First-principles data

crystal	symmetry	case	functional	remark	⁹¹Zr nuclear quadrupole coupling constant (NQCC) [MHz]	net spin within the atom's Voronoi cell [electrons]
monoclinic zirconia	-	pair made of interstitial O and an interstitial H atom (O_i–H_i), charge 0, spin 1/2, about C1 symmetry, nucleus: Zr with 8 O at 2.06 to 2.31 Å, 2.2 Å from the atom with the most spin	PBEsol on HSE06 geometries	this charge is never the stable one	19.4	-0.005
HfZrO4	Pc	Mg on Hf's site, polar orthorhombic phase, Hf and Zr in alternate (001) planes, charge -1, spin 1/2, about C1 symmetry, nucleus: Zr with 7 O at 2.01 to 2.28 Å, 2.28 Å from the atom with the most spin	r²SCAN on HSE06 geometries	-	-33.6	-0.011